Calculated properties

Formula  Case  Theory  Remark  33 component of the piezoelectric stress tensor e [C m⁻²]  31 component of the piezoelectric stress tensor e [C m⁻²]  15 component of the piezoelectric stress tensor e [C m⁻²]  e31,f piezoelectric coefficient of a substrate-clamped film [C m⁻²]
phosphorus-substituted Al0.75Sc0.25N in the wurtzite structure at an anion-site concentration of 2.08%  zero stress, one Al36Sc12PN47 special quasirandom structure (SQS), single-domain  DFT (r2SCAN)  not checked against measurements  2.13  -0.66  -0.23  -1.70
wurtzite AlN alloyed with Mg and Ti at 16.7% and 16.7% of the cation sites, respectively  (0001) growth plane, +2% biaxial strain, one quasi-random Al32Mg8Ti8N48 simulation cell, free of domain walls  r2SCAN+rVV10  not checked against measurements  2.63  -0.51  -0.10  -2.13
wurtzite-structure Al0.83Sc0.17N with 2.08% of its cation sites occupied by Gd  zero stress, one Al39Sc8GdN48 special quasirandom structure (SQS), single-domain  DFT (r2SCAN)  not checked against measurements  1.86  -0.64  -0.30  -1.45
wurtzite AlN alloyed with Sr and Hf at 8.33% and 8.33% of the cation sites, respectively  zero stress, one Al40Sr4Hf4N48 special quasirandom structure (SQS), single-domain  DFT (LDA)  not checked against measurements  1.66  -0.64  -0.42  -1.33